Calculated properties

PW91 predicts that triclinic Y2TaNbO8 (P1) (remark: doubtful: it includes the strain energy of another functional's geometry) has an alloy formation enthalpy from the P21 parent compounds YNbO4 and YTaO4 of 0.777 meV/atom.